Simulation summary

The complex formed by a Na atom occupying a Mg lattice site and a Li atom occupying a Mg lattice site in periclase (magnesia) (charge 0, S = 1, approximately C2v symmetry) was studied in DD-PBE0 on HSE06 geometries (remark: HSE06, which gave the structure, may spread the hole too far), where its total lithium spin population equals 0.00 electrons, its total magnesium spin population equals -0.03 electrons, its total sodium spin population equals 0.01 electrons and its total oxygen spin population equals 2.02 electrons.